1. AgIrCo (I4mm): PBEsol density of states within about 0.2 eV of the Fermi energy 1.189 states/eV per atom, average electron speed at the Fermi level 2.737 10⁵ m/s, electron spin polarization in an energy window around EF -4.17 %, G_VRH 85.81 GPa, Young's modulus (Voigt–Reuss–Hill average) 224.4 GPa, second-order elastic constant C11 342.0 GPa
2. ordered Ba0.5Sr0.5NbO3 (Fm-3m), pressure: 5 GPa: r2SCAN+rVV10 density of states within about 0.2 eV of the Fermi energy 0.232 states/eV per atom
3. Zn4In3Pd (P4/mmm): HSE06 density of states within about 0.2 eV of the Fermi energy 0.246 states/eV per atom
4. PdMoZr4 (P4/mmm): r2SCAN density of states within about 0.2 eV of the Fermi energy 1.167 states/eV per atom, free-carrier plasma energy averaged over all directions 4.373 eV, unscreened plasma energy in the basal plane 4.644 eV, bare c-axis plasma frequency ωp,c 3.774 eV, ⟨ρλ⟩ (orientational average) 9.687 10⁻¹⁶ Ω m², ρ0λ within the basal plane 8.456 10⁻¹⁶ Ω m²
5. Zn2AgHf (F-43m): r2SCAN density of states within about 0.2 eV of the Fermi energy 0.328 states/eV per atom, average electron speed at the Fermi level 7.346 10⁵ m/s, free-carrier plasma energy averaged over all directions 5.521 eV, ⟨ρλ⟩ (orientational average) 12.55 10⁻¹⁶ Ω m²
6. Zr3PtGa5 (P-62m): rev-vdW-DF2 density of states within about 0.2 eV of the Fermi energy 0.578 states/eV per atom
7. IrTi (Pmma): optB86b-vdW density of states within about 0.2 eV of the Fermi energy 0.851 states/eV per atom, average electron speed at the Fermi level 4.117 10⁵ m/s
8. Ag3Au2 (C2/m): LDA density of states within about 0.2 eV of the Fermi energy 0.247 states/eV per atom